a Si dangling bond (backed by two Si and one Ge) with Sb in place of the Si near the interface of SiO2 on Si0.5Ge0.5(001) strained to Si, 0.8 Å into the Si0.5Ge0.5 from interface 2 | HSE06 (remark: one site in one model; shallow levels aren't counted) | stable charge across the gap of Si0.5Ge0.5: 0.00 e